Calculated properties

Rh7Ni (space group Fm-3m), neutral missing Ni atom (v(Ni)), 32 atoms/cell; AM05; density of states within about 0.4 eV of the Fermi level: 1.479 states/eV per atom; spin polarisation near the Fermi level: -3.58 %; net spin moment of the cell: 7.131 μB; largest spin moment on one atom: 0.847 μB
Cu3AsTe4 (space group I-42m), neutral As-on-Te antisite defect (As(Te)), 32-atom simulation cell, with respect to the elemental phases; r2SCAN; defect formation energy: 0.5 eV
Pd2Au3In (space group Fddd); HSE06; energy of formation: -0.3 eV per atom
MgNiSn2 (space group Cmmm), (1 0 0) surface plane, 6.9 Å thick film; GAM (remark: doubtful); density of states within about 0.2 eV of the Fermi level: 0.644 states/eV per atom